{"formula": "Ti₂Pd₉Te", "sg": "P4/mmm", "xc": "DFT-r2SCAN", "calculated band gap Eg [eV]": 0.00}
{"formula": "GdMnBr", "sg": "P-3m1", "xc": "DFT-HSE06", "calculated band gap Eg [eV]": 0.00}
{"formula": "Pd6Sn2As", "sg": "P-62m", "xc": "DFT-r2SCAN", "calculated band gap Eg [eV]": 0.00}
{"formula": "NbNiGa", "sg": "F-43m", "xc": "DFT-r2SCAN", "calculated band gap Eg [eV]": 0.33}